{"compound": "BeMnNaSe3", "space_group": "No. 63", "method": "DFT (r2SCAN)", "formation energy per atom [eV/atom]": -0.95}
{"compound": "ScSr8", "space_group": "No. 139", "method": "DFT (r2SCAN)", "EFG tensor eigenvalue Vzz for Sc [×10²¹ V/m²]": -2.28, "EFG asymmetry parameter η at the Sc site": 0.00, "Sc quadrupolar coupling magnitude [MHz]": 12.1, "frequency of the uppermost Sc NQR line [MHz]": 2.60}
{"compound": "Ca2O4Ti", "space_group": "No. 70", "method": "r2SCAN shifted to the HSE06 gap", "a-axis refractive index at 589 nm": 1.87, "refractive index along the b axis at 589 nm": 1.93, "refractive index along the c axis at 589 nm": 1.85}
{"compound": "Al3Ga2Zr", "space_group": "No. 15", "method": "DFT (r2SCAN)", "per-atom electron population of the occupied Al(3p) states": 2.0, "band center ε_3p − EF of occupied Al states [eV]": -4.20}
{"compound": "B2MgO6Sr2", "space_group": "No. 12", "method": "DFT (r2SCAN)", "electron density-of-states effective mass [m_0]": 0.70, "Nc at 300 K [cm⁻³]": 1.5e+19, "ΔE to next CB [eV]": 0.35, "hole effective mass [m_0]": 1.9, "density of states effective mass of holes [m_0]": 3.8, "valence band effective density of states Nv at 300 K [cm⁻³]": 1.8e+20}
{"compound": "O3SeZn", "space_group": "No. 14", "method": "DFT (r2SCAN)", "44 component of the elastic stiffness tensor in Voigt notation [GPa]": 25.8, "55 component of the elastic stiffness tensor in Voigt notation [GPa]": 38.4, "66 component of the elastic stiffness tensor in Voigt notation [GPa]": 24.6, "15 component of the elastic stiffness tensor in Voigt notation [GPa]": 29.7, "25 component of the elastic stiffness tensor in Voigt notation [GPa]": 2.9, "35 component of the elastic stiffness tensor in Voigt notation [GPa]": 19.6}
{"compound": "MoRb2S4", "space_group": "No. 62", "method": "r2SCAN+rVV10", "44 component of the elastic stiffness tensor in Voigt notation [GPa]": 7.9, "55 component of the elastic stiffness tensor in Voigt notation [GPa]": 10.9, "66 component of the elastic stiffness tensor in Voigt notation [GPa]": 9.1}
{"compound": "CuNi3O4", "space_group": "No. 65", "method": "r2SCAN+U", "44 component of the elastic stiffness tensor in Voigt notation [GPa]": 74.6, "55 component of the elastic stiffness tensor in Voigt notation [GPa]": 121, "66 component of the elastic stiffness tensor in Voigt notation [GPa]": 75.5}
{"compound": "CoIr", "space_group": "No. 141", "system": "iridium-193 Mössbauer spectra", "method": "DFT (r2SCAN)", "isomeric shift of iridium referred to Ir metal [mm/s]": 0.75}
{"compound": "LuMn6Sn6", "space_group": "P6/mmm", "method": "DFT (r2SCAN)", "bulk modulus [GPa]": 65}
{"compound": "AuCoPd2", "space_group": "No. 123", "method": "DFT (r2SCAN)", "absolute value of the spin moment μS at the Co site (SOC included) [Bohr magnetons]": 2.25, "absolute value of the spin moment μS at the Pd site (SOC included) [Bohr magnetons]": 0.26, "net spin moment μS from a spin-orbit calculation [μB per formula unit]": 2.61}
{"compound": "Co3Si7Y3", "space_group": "No. 38", "method": "DFT (r2SCAN)", "average net Bader charge per Y atom [e]": 1.70, "average net Bader charge per Co atom [e]": -1.09, "average net Bader charge per Si atom [e]": -0.26}